compound, space group, system, functional, remark, result
gas-phase ion-pair formation e⁻ + AlMe(OH2) → Al(OH2)⁺ + CH3⁻ + e⁻, -, -, PBE0-D3(BJ)//ωB97X-D3(BJ), not checked against measurements, 0 K thermochemical limit for the reaction 8.14 eV
β-Si3N4, P63/m, "Fe on Si's site, charge 0, spin 2, about Cs symmetry, nucleus: Si with 4 N at 1.71 to 1.74 Å, 3.08 Å from the atom with the most spin, mean of 6 alike", r2SCAN on HSE06 geometries, the ground state is unsure, ∫(ρ↑ − ρ↓) dV over the atom's Voronoi cell 0.015 electrons
(011)-oriented twin boundary within monoclinic ZrO2, -, -, PBEsol, not checked against measurements; may depend on the cell's size, "grain-boundary energy, γ_GB 0.574 J/m2"
adlayer of Cp on Ni-terminated δ-Ni2Si(100) (axes b < a < c), -, 1.05 nm² cell, rev-vdW-DF2, -, Φ at 3.8 adsorbates per nm² 4.08 eV; average QTAIM (Bader) charge per adsorbate at 3.8 nm⁻² -0.40 e
CHNH2_ads → CHNH_ads + H_ads on aluminum-terminated RuAl(100), -, -, r2SCAN+rVV10//rev-vdW-DF2, not checked against measurements, ΔE_rxn (species adsorbed separately) -0.26 eV
HfO2 on Ge(001), -, O atom (bonded to 3 Hf at 2.02 to 2.35 Å; 5.9 Å into the amorphous HfO2 from the interface) in a stack, r2SCAN ΔSCF on HSE06 geometries, atoms' shifts narrowly missed their lab check; one small model of the interface, ΔE_B(O 1s) referenced to the average line position inside the a-HfO2 layer -0.37 eV
hydrogen loss from adsorbed SiHI (SiHI* → SiI* + H*) on the Si/Ti-terminated C54-TiSi2(131) slab with bulk axes a < b < c, -, -, optB88-vdW//rev-vdW-DF2, not checked against measurements; the surface itself rearranges, ΔE_rxn (species adsorbed separately) 0.58 eV
Mo3 Si1, Pm-3n, molybdenum-on-silicon-site plus silicon monovacancy pair, PBEsol, not checked against measurements, pair binding energy (isolated defects minus complex) for Si vacancy and Mo on Si's site 0.01 eV
"Ge-H bond breaking on germanium with H2O as the attacking species (Ge(GeH3)3-H cluster, aq.)", -, "3 further explicit waters, in pure water, direct path with no adduct", ωB97M-V/SMD//B3LYP-D4, this method missed its lab check; the change with temperature is unreliable; ωB97M-V's barriers for Ge and SiGe are far above those from measured etch rates, Gibbs energy of activation at 80 °C taken as the largest increase from the reactants or any preceding minimum 207.1 kJ mol⁻¹; log10 of the Eyring rate constant per bond (s⁻¹) in pure water at 80 °C -17.8; Gibbs energy of activation at 160 °C taken as the largest increase from the reactants or any preceding minimum 221.1 kJ mol⁻¹; log10 of the Eyring rate constant per bond (s⁻¹) in pure water at 160 °C -13.7
elementary step C2H4* → 2CH2* on CoSi(100) (Co/Si-terminated), -, -, RPBE//rev-vdW-DF2, -, "forward activation barrier from the adsorbed reactant 1.17 eV; apparent activation barrier, referenced to the gas-phase reactant 0.48 eV"
"wurtzite AlN with B on 16.7% of the cation sites, with the dopants confined to every second basal plane", -, "stress-free, Al40B8N48 cell, single domain", HSE06, not checked against measurements, stiffness matrix element C11 400 GPa; stiffness matrix element C12 137 GPa; stiffness matrix element C13 118 GPa; stiffness matrix element C33 410 GPa; stiffness matrix element C44 129 GPa
YAG (Y3Al5O12), -, "B incorporated on the Al sublattice (B_Al), on the 24d site with 4 O neighbours at a mean 1.77 Å", r²SCAN, the spin is unsure, unpaired-electron count n_unp at a net charge of +1 1; unpaired-electron count n_unp at a net charge of 0 0.0
a-InGaZnO4 model prepared by cooling at 3 K/ps, -, "In atom (with a share of the trapped electrons; neighbours O at 2.10, 2.19, 2.22 and 2.27 Å; nearest metal Ga at 2.71 Å; 1.64 Å from the defect) at an O vacancy holding one H (charge -1; as H on metal; the missing O was bonded to 1 In and 2 Ga; nearest metals Ga at 1.6 Å, In at 1.6 Å, Ga at 2.2 Å, In at 3.1 Å and Ga at 3.6 Å)", HSE06 on r2SCAN geometries, "such values missed their lab check, which had only other elements; a learned potential made the glass; metals trap two of the electrons, and in HSE06 such forms are almost never as stable as charge +1", ¹¹⁵In NQCC (C_Q) -152 MHz; electric field gradient asymmetry parameter 0.69
"Ir(111), with a quarter layer of O in fcc hollows (2×2)", -, "F atom (bonded to Ir of the surface; one of 2 alike) of reacted F2 (split into 2 × F (on Ir)), coverage 0.98 per nm²", r2SCAN+rVV10, other products may be lower, bond length between adsorbate F and surface Ir 1.94 Å; height above the topmost non-hydrogen atom of the adsorbate-free surface 0.7 Å
a-WO3 surface (4.1 OH nm⁻²) representing the native oxide of tungsten, -, "reaction O-H* + Ru(EtCp)2 → O-Ru(EtCp)* + EtCpH (Ru(EtCp)2 = bis(ethylcyclopentadienyl)ruthenium) at a full inhibitor layer of butylphosphonic acid (bound by BuPO3H2 + OH* → PC4H10O3* + H2O; 1.4 per nm²), less one molecule per cell,, 1.46 nm² cell", optB88-vdW//r2SCAN+rVV10, "not checked against measurements; from a constrained structure, not a true saddle; one patch of a glass that a learned potential made", "apparent activation energy relative to the separated reactants -0.58 eV; activation energy E_a referenced to the adsorbed state 1.06 eV; E_TS(inhibited) − E_TS(uninhibited), each at its best site -0.20 eV"
NiSi, Pnma, F trapped at a vacancy of Ni, RPBE on rescaled r2SCAN geometries, not checked against measurements, base-10 logarithm of the number of vacancies per host atom needed to bind half of the fluorine atoms at 100 °C -24.0; base-10 logarithm of the number of vacancies per host atom needed to bind half of the fluorine atoms at 400 °C -13.4; base-10 logarithm of the number of vacancies per host atom needed to bind half of the fluorine atoms at 800 °C -8.5
gaseous HI, -, 10 Pa in 100 Pa of N2, unimolecular rate theory on ωB97M(2)//PBE0-D3(BJ), the same calculation in ωB97M-V missed its lab check on main-group rates, "lg(k_upper / s⁻¹) at 100 °C, one-step unimolecular decomposition, sum over channels -33.4; lg(k_upper / s⁻¹) at 200 °C, one-step unimolecular decomposition, sum over channels -24.9; lg(k_upper / s⁻¹) at 300 °C, one-step unimolecular decomposition, sum over channels -19.4; lg(k_upper / s⁻¹) at 400 °C, one-step unimolecular decomposition, sum over channels -15.6"
Si(111) surface with each topmost Si atom bonded to one H atom, -, "etch step (*Si)GeH2Cl + HF(g) → *SiH + GeH2ClF(g) (HF breaking the last Ge-Si back bond), 1.15 nm² cell", r2SCAN+rVV10, this method missed its lab check on barriers, forward barrier from the adsorbed state 2.01 eV; E_TS (relative to separated reactants) 1.69 eV; reverse activation energy relative to the adsorbed products 1.91 eV
hydrogen atom adsorbed on the clean (110) facet of NiAl, -, coverage 1.08 per nm², r2SCAN+rVV10, -, shortest adsorbate–surface H–Ni distance 1.68 Å
the gas-phase ion-pair formation e⁻ + nPrNH2 → CH3CH2CHNH2⁺ + H⁻ + e⁻, -, parent molecule: propylamine, B2GP-PLYP-D3(BJ)//ωB97X-D3(BJ), not checked against measurements, 0 K thermochemical limit for the reaction 8.79 eV
"HfCp(NMe2)3 adsorbed on a free monolayer of MoS2, with one top S in 16 missing", -, "coverage 0.72 per nm², intact", r2SCAN+rVV10, "the gap nearly closes, so it's sensitive to the cell and method", closest nonbonded contact between adsorbate H and surface S 2.75 Å; largest Δr(Hf–C) upon adsorption -0.052 Å; largest Δr(Hf–N) upon adsorption 0.030 Å
Rh, Fm-3m, "interstitial C atom (C_i), 108-site supercell", r²SCAN, -, Bader charge on C -0.56 e; closest C-Rh contact 2.00 Å; CN(C) 6; trace of the relaxation volume tensor 8.2 Å³; isotropic elastic dipole P_iso 14.5 eV
CH3CH2CH3* dissociation to CH3CH2CH2* + H* on the TiN(100) surface exposing both N and Ti, -, -, rev-vdW-DF2, this method missed its lab check, "forward activation barrier from the adsorbed reactant 1.49 eV; apparent activation barrier, referenced to the gas-phase reactant 1.14 eV"
a free-standing (110) film of 6 cation layers cut from tetragonal (P42/nmc) Hf0.5Zr0.5O2, -, "indexed on a 3.6 × 3.6 × 5.2 Å cell, Hf and Zr in alternate planes, with 1 NH3 taken up on each face per 26 Å² cell", r2SCAN+rVV10, not checked against measurements; it may have no barrier to the lower form; sensitive to the arrangement of H; only metastable, "magnitude of the vacuum-level step across the film 0.00 eV; ionization potential change ΔI compared with the bare slab (bulk valence band top to vacuum level, both faces averaged) -1.46 eV"